Computed values

K₃Nb₂BiO₉ [P-3m1] | r2SCAN | calculated largest eigenvalue gap in the neighborhood of the Fermi level 1.589 eV | calculated highest occupied to lowest unoccupied eigenvalue gap 1.589 eV
YCu6O8 [Fm-3m], N substituting for O, 1 in 32 | OFR2 (remark: doubtful: it includes the strain energy of another functional's geometry) | ΔE_sub 3.17 eV
BaZn₂Al (11-20) surface [R3m], 6.5-Å-thick slab | rMS-RPBEl (remark: doubtful: it includes the strain energy of another functional's geometry) | surface formation energy 0.59 J m-2
6R-tantalum diselenide, Co_Ta defect (site 2 of 2), substituted fraction x = 1/8 | r2SCAN | density of states N(E) averaged over approximately E_F ± 0.4 eV 0.359 states/eV per atom
La₂IrIn₈ [Cmmm] | HSE06 | density of states N(E) averaged over approximately E_F ± 0.4 eV 0.334 states/eV per atom
FeSO4 [Pnma], neutral O vacancy (1-fold site), 48-atom cell | PBEsol+DMFT | long-time d-shell moment in the paramagnet (maximum over sites) 3.868 Bohr magnetons | max. d-shell μ_inst 3.886 Bohr magnetons
MgPt2Ga [I4/mmm], neutral Mg vacancy, 32-atom cell, from the pure elements | rMS-RPBEl (remark: doubtful: it includes the strain energy of another functional's geometry) | formation energy 1.76 eV
ScPd₆Sb [P4/mmm], Sb_Sc× defect, 32-atom supercell, referenced to the pure elements | r2SCAN | formation energy 2.01 eV
MnNi₃ (0001) surface [R-3m], 4.0-Å-thick slab | PBEsol | density of states N(E) averaged over approximately E_F ± 0.2 eV 1.256 states/eV per atom | spin polarization near E_F -39.41 % | largest atomic spin magnetic moment 3.551 Bohr magnetons
MgPtIn [F-43m] | r2SCAN | volume 21.0 Å³/atom
Ti₃Pt₂NiSi₃ [P3m1] | r2SCAN | calculated minimum direct energy gap 1.412 eV
VNbO₄ (010) surface [Pbcn], 11.5-Å-thick slab | PBEsol (remark: doubtful: this method may have relaxed the cell to another structure than the given one) | surface formation energy 1.67 J m-2